Computed values

crystal  symmetry  system  experimental value  functional  calculated bandgap [eV]
CaFe2SiP  -  (100) film, about 8 Å thick, with Y for the outermost Ca  -  DFT-HSE06  0.0
MgO  P6₃mc  (112̄0) facet, slab thickness = 8.1 Å  bulk MgO (magnesia, Fm-3m): band gap = 7.8 eV  DFT-HSE06  4.4
ordered Zr₀.₂₅Ti₀.₇₅Te₃  Cm  -  -  HSE06+D3(BJ)  0.0
LiCe₂O₃H  Immm  (100) facet, slab thickness = 3.4 Å  -  BEEF-vdW  0.0